Simulation summary

Formula, Symmetry, Case, Functional, Result
(100)-oriented NbAsP surface, "C2/m, No. 12", 11.9 Å slab, r2SCAN meta-GGA, mean distance to the nearest neighbour 2.446 Å; distance between the film's outermost nuclei 10.28 Å; shortest distance between two atoms 2.181 Å
(100)-oriented ordered Hf₀.₆Zr₀.₄N surface, "C2/m, No. 12", 14.0 Å slab, GGA-PBE, mean distance to the nearest neighbour 2.182 Å; distance between the film's outermost nuclei 12.58 Å; shortest distance between two atoms 2.034 Å
(110)-oriented chalcopyrite-type zinc tin diphosphide surface, -, 3.9 Å slab, DFT-LDA, mean distance to the nearest neighbour 2.333 Å; distance between the film's outermost nuclei 2.535 Å; shortest distance between two atoms 2.278 Å
(110)-oriented zincblende aluminium antimonide surface, -, 8.8 Å slab, r2SCAN meta-GGA, mean distance to the nearest neighbour 2.659 Å; distance between the film's outermost nuclei 7.115 Å; shortest distance between two atoms 2.647 Å
(100)-oriented rutile hafnium(IV) oxide surface, "P4₂/mnm, No. 136", 12.1 Å slab, GGA-PBE, mean distance to the nearest neighbour 2.029 Å; distance between the film's outermost nuclei 11.70 Å; shortest distance between two atoms 1.982 Å
VFe, Pm-3m, "(110) surface, 6.0 Å film", GGA-PBEsol, mean distance to the nearest neighbour 2.399 Å; distance between the film's outermost nuclei 4.128 Å; shortest distance between two atoms 2.323 Å
(001)-oriented TiSi2-type titanium digermanide surface, -, 10.9 Å slab, r2SCAN meta-GGA, mean distance to the nearest neighbour 2.619 Å; distance between the film's outermost nuclei 9.021 Å; shortest distance between two atoms 2.568 Å
BiSbSeTe₂, "C2/m, No. 12", "2D form, 2-layer", PBE+D3(BJ), mean distance to the nearest neighbour 2.990 Å; height between the outermost atoms 17.08 Å; mean spacing of the layers 9.912 Å
(010)-oriented monoclinic copper germanium sulphide surface, -, 11.2 Å slab, r2SCAN meta-GGA, mean distance to the nearest neighbour 2.228 Å; distance between the film's outermost nuclei 9.824 Å; shortest distance between two atoms 2.174 Å
YRu2Si2, I4/mmm, "(100) surface, 6.2 Å film", GGA-PBEsol, mean distance to the nearest neighbour 2.487 Å; distance between the film's outermost nuclei 4.162 Å; shortest distance between two atoms 2.311 Å
α-tin(II) oxide, "P4/nmm, No. 129", "2D form, 5-layer", PBE+D3(BJ), mean distance to the nearest neighbour 2.242 Å; height between the outermost atoms 21.45 Å; mean spacing of the layers 4.778 Å
HfMoP (hafnium molybdenum phosphide), "P6̄2m, No. 189", "(101̄0) face, 12.0 Å slab", GGA-PBE, mean distance to the nearest neighbour 2.559 Å; distance between the film's outermost nuclei 10.46 Å; shortest distance between two atoms 2.421 Å